{"formula": "tetragonal YZr4N5", "sg": "I4/m", "xc": "r2SCAN", "r2SCAN resistivity of a square wire of width 8 nm at 300 K, including any spin-orbit correction [uOhm cm]": 24.7, "Drude transport lifetime τtr at T = 300 K [fs]": 5.29, "Ziman resistivity ρe-ph at T = 77 K (r²SCAN plus SOC correction, if any) [uOhm cm]": 1.65, "Drude plasma frequency calculated with r2SCAN [eV]": 7.08, "relative increase in electron-phonon resistivity with temperature at 300 K in r²SCAN (spin-orbit correction included, if any) [% per K]": 0.430, "resistivity anisotropy ρ_max/ρ_min (r2SCAN, with any spin-orbit correction)": 1.08}